First-principles data

Formula; Symmetry; System; Method; Result
Zr₃HfCN₃; No. 160; biaxially strained by +1.2% in the (0001) plane; PET-MAD-S 1.6 (machine-learned potential); "total energy per atom referenced to zero strain 4.395 meV/atom; average in-plane normal stress (+ tensile, − compressive) 4.729 GPa"
PtTi₃Si₄; No. 6; [001] axis strained uniaxially by -1.5%; MACE-MPA-0 (machine-learned potential); "total energy per atom referenced to zero strain 0.668 meV/atom; uniaxial stress (tension positive) -0.983 GPa"
WP2; C2/m; +3% uniaxial strain along [010], other dimensions held; PET-MAD-S 1.6 (machine-learned potential); "total energy per atom referenced to zero strain 9.691 meV/atom; uniaxial stress (tension positive) 6.578 GPa"
Ge₅SSe₂Te₂; No. 8; biaxially strained by -3% in the (001) plane; PET-OMAD-S (machine-learned potential); "total energy per atom referenced to zero strain 7.653 meV/atom; average in-plane normal stress (+ tensile, − compressive) -1.656 GPa"
NbTaLi₂O₆; No. 148; biaxially strained by +2% in the (0001) plane; DFT (PBEsol); "total energy per atom referenced to zero strain 5.817 meV/atom; average in-plane normal stress (+ tensile, − compressive) 4.649 GPa"
MnFeNi6; P4/mmm; -2.4% biaxial strain in the (110) plane; PET-OMat-S (machine-learned potential); "total energy per atom referenced to zero strain 14.91 meV/atom; average in-plane normal stress (+ tensile, − compressive) -9.204 GPa"
anhydrite (calcium sulfate); No. 63; [100] axis strained uniaxially by -0.8%; MACE-MPA-0 (machine-learned potential); "total energy per atom referenced to zero strain 0.264 meV/atom; uniaxial stress (tension positive) -0.814 GPa"
Pt₃Fe; No. 123; biaxially strained by +2.25% in the (001) plane; MEAM (force field); "total energy per atom referenced to zero strain 8.840 meV/atom; average in-plane normal stress (+ tensile, − compressive) 4.098 GPa"